{"compound": "LaAg2AlIn", "space_group": "No. 123", "method": "vdW-DF3-opt1", "DOS within ~0.4 eV of EF [states/eV per atom]": 0.628}
{"compound": "Mg3Zn8Al", "space_group": "No. 8", "method": "PBEsol", "DOS within ~0.4 eV of EF [states/eV per atom]": 0.286}
{"compound": "BaFeO3", "space_group": "Pm-3m", "system": "Rb substituting for Ba, 1 in 7", "method": "PBEsol", "DOS within ~0.4 eV of EF [states/eV per atom]": 0.264, "electron spin polarization in an energy window around EF [%]": -15.40, "net spin magnetisation per cell [μB]": 24.55, "largest local magnetic moment (spin contribution) [μB]": 2.793}
{"compound": "Fe7Co", "space_group": "No. 166", "method": "GAM", "DOS within ~0.4 eV of EF [states/eV per atom]": 0.713, "electron spin polarization in an energy window around EF [%]": -62.72, "largest local magnetic moment (spin contribution) [μB]": 2.770}
{"compound": "CsCl-type RhIn", "space_group": "Pm-3m", "method": "GAM", "DOS within ~0.4 eV of EF [states/eV per atom]": 0.514}
{"compound": "Ca2Rh3CuSb4", "space_group": "No. 21", "method": "v2-sregTM", "DOS within ~0.4 eV of EF [states/eV per atom]": 0.534}
{"compound": "CoCu7", "space_group": "No. 123", "system": "manganese on the cobalt site, 1 of 4 replaced", "method": "r²SCAN", "DOS within ~0.4 eV of EF [states/eV per atom]": 0.373, "electron spin polarization in an energy window around EF [%]": -24.51, "net spin magnetisation per cell [μB]": 9.322, "largest local magnetic moment (spin contribution) [μB]": 3.928}
{"compound": "rock-salt indium monoselenide", "space_group": "No. 225", "system": "vanadium on the indium site, 6.25% V doping", "method": "BEEF-vdW", "DOS within ~0.4 eV of EF [states/eV per atom]": 0.447, "electron spin polarization in an energy window around EF [%]": 1.37, "net spin magnetisation per cell [μB]": 2.638, "largest local magnetic moment (spin contribution) [μB]": 2.295}
{"compound": "Hf3ZrN4", "space_group": "No. 160", "system": "neutral hafnium-site vacancy (site 1 of 3), 32-atom supercell", "method": "rMS-RPBEl", "DOS within ~0.4 eV of EF [states/eV per atom]": 0.302}
{"compound": "1T-NbS2", "space_group": "P-3m1", "system": "Mg substituting for Nb, 11.1% Mg", "method": "r²SCAN+D3(BJ)-ATM", "DOS within ~0.4 eV of EF [states/eV per atom]": 0.422}
{"compound": "CaZnSi", "space_group": "No. 194", "system": "neutral silicon-site vacancy, 24-atom supercell", "method": "HSEsol", "DOS within ~0.4 eV of EF [states/eV per atom]": 0.292}
{"compound": "CaPt2GeSi", "space_group": "P4/nmm", "system": "neutral Pt interstitial, 30-atom cell", "method": "r²SCAN+SOC", "DOS within ~0.4 eV of EF [states/eV per atom]": 0.375}
{"compound": "Ta6C3N", "space_group": "No. 146", "method": "PBEsol", "DOS within ~0.4 eV of EF [states/eV per atom]": 0.393}
{"compound": "La2ScRh4Si3", "space_group": "No. 21", "method": "r²SCAN+SOC", "DOS within ~0.4 eV of EF [states/eV per atom]": 0.558}
{"compound": "Ti2V3Fe", "space_group": "No. 166", "system": "tungsten on the titanium site, 1 of 8 replaced", "method": "HSE06", "DOS within ~0.4 eV of EF [states/eV per atom]": 0.488}
{"compound": "La3Pt2Cu2Ge4", "space_group": "No. 71", "method": "r²SCAN", "DOS within ~0.4 eV of EF [states/eV per atom]": 0.587}
{"compound": "K3Pt2O4", "space_group": "No. 63", "system": "neutral potassium-site vacancy (6-fold site), 36-atom supercell", "method": "BEEF-vdW", "DOS within ~0.4 eV of EF [states/eV per atom]": 0.548}
{"compound": "Ba2Ru2AsP", "space_group": "No. 74", "method": "r²SCAN+SOC", "DOS within ~0.4 eV of EF [states/eV per atom]": 0.589, "BaRuP–BaRuAs mixing energy (P4/nmm endmembers as reference) [meV/atom]": 1.471}
{"compound": "SrY2Ag2Al7", "space_group": "R-3m", "system": "Cd substituting for Al (7-fold site), 1 in 28", "method": "r²SCAN", "DOS within ~0.4 eV of EF [states/eV per atom]": 0.384}
{"compound": "PdAu12Ag3", "space_group": "No. 123", "system": "neutral gold-on-silver antisite (site 2 of 2), 32-atom supercell", "method": "AM05", "DOS within ~0.4 eV of EF [states/eV per atom]": 0.305}
{"compound": "Pt2AgSe4", "space_group": "No. 141", "system": "palladium on the platinum site, 1 of 8 replaced", "method": "PBEsol", "DOS within ~0.4 eV of EF [states/eV per atom]": 0.439}
{"compound": "MnIr2Ga4", "space_group": "C2/m", "method": "PBEsol", "DOS within ~0.4 eV of EF [states/eV per atom]": 0.354, "electron spin polarization in an energy window around EF [%]": -21.06, "largest local magnetic moment (spin contribution) [μB]": 3.175}
{"compound": "SnPt3S4Se4", "space_group": "P3m1", "system": "neutral Sn vacancy, 48-atom cell", "method": "rVV10", "DOS within ~0.4 eV of EF [states/eV per atom]": 0.364}
{"compound": "Ir3RhAl4", "space_group": "No. 139", "system": "zinc on the aluminum site, 1 of 16 replaced", "method": "SG4", "DOS within ~0.4 eV of EF [states/eV per atom]": 0.239}
{"compound": "AlInB4SbAs5", "space_group": "Cm", "method": "BEEF-vdW", "remark": "doubtful", "DOS within ~0.4 eV of EF [states/eV per atom]": 0.174}
{"compound": "Nb4Co2Ag", "space_group": "No. 65", "method": "LDA", "DOS within ~0.4 eV of EF [states/eV per atom]": 1.076}
{"compound": "Sc4ZrTaCo6", "space_group": "No. 139", "method": "HSE06", "DOS within ~0.4 eV of EF [states/eV per atom]": 0.339, "electron spin polarization in an energy window around EF [%]": 32.51, "largest local magnetic moment (spin contribution) [μB]": 1.609, "Sc2ZrCo3–Sc2TaCo3 mixing energy (P4/mmm endmembers as reference) [meV/atom]": 3.682}
{"compound": "Cu8Al15NiO32", "space_group": "R-3m", "method": "PBEsol", "DOS within ~0.4 eV of EF [states/eV per atom]": 0.482, "electron spin polarization in an energy window around EF [%]": -66.38, "largest local magnetic moment (spin contribution) [μB]": 0.613}
{"compound": "HfTa2Nb2C5", "space_group": "No. 166", "system": "zirconium on the tantalum site, 1 of 8 replaced", "method": "HSE12s", "DOS within ~0.4 eV of EF [states/eV per atom]": 0.242}
{"compound": "MgVRu2", "space_group": "No. 123", "system": "neutral magnesium-on-vanadium antisite, 32-atom supercell", "method": "PBEsol", "DOS within ~0.4 eV of EF [states/eV per atom]": 0.804}
{"compound": "Sc2Fe3RuC2P2", "space_group": "No. 8", "method": "r²SCAN", "DOS within ~0.4 eV of EF [states/eV per atom]": 0.499, "ScFe2CP–ScRu2CP mixing energy (Cmcm endmembers as reference) [meV/atom]": 11.87}
{"compound": "Sc4ZrCu", "space_group": "No. 123", "method": "r²SCAN", "DOS within ~0.4 eV of EF [states/eV per atom]": 1.227}